First-principles data

[HSE06 hybrid DFT] B2 RuSi, Ir incorporated on the Ru sublattice, 1 in 16: density of states N(E) averaged over approximately EF ± 0.4 eV = 0.115 states/eV per atom
[DFT (PBEsol)] In9GaSn2 intermetallic (P4/mmm), neutral antisite Sn on the In sublattice (site 2 of 4), 24-atom cell: density of states N(E) averaged over approximately EF ± 0.4 eV = 0.486 states/eV per atom
[HSE06 hybrid DFT] CaRhSi (calcium rhodium silicide) (P4/nmm), (1 0 0) slab, 8.2 Å film: density of states N(E) averaged over approximately EF ± 0.2 eV = 0.325 states/eV per atom
[r2SCAN meta-GGA] MgCdPt4Ga2 intermetallic (Cmmm): volume = 15.4 Å3/atom
[r2SCAN+D3(BJ)+SOC] NbAu4 intermetallic (I4/m), (1 0 0) slab, 9.6 Å film (remark: doubtful: it includes the strain energy of another functional's geometry): surface energy per unit area = 2.09 J m-2
[DFT (PBEsol)] TiRuPtAl (P4mm): incompressibility = 217 GPa
[HSE06 hybrid DFT] Zn12In (I4/mmm), Ga substituting for Zn (site 3 of 3), 4.17% Ga: density of states N(E) averaged over approximately EF ± 0.4 eV = 0.276 states/eV per atom
[MACE-MPA-0 (machine-learned potential)] β1-Ni3Si, Na incorporated on the Si sublattice, 1 in 8: substitutional energy = 3.43 eV